Computed values

* vapor-phase elimination of atomic H from C$_2$H$_5$ to give C$_2$H$_4$, parent molecule: ethyl radical: PBE0-D3(BJ)//ωB97X-D3(BJ) (remark: not checked against measurements) energy required to break the bond at T = 0 K 1.66 eV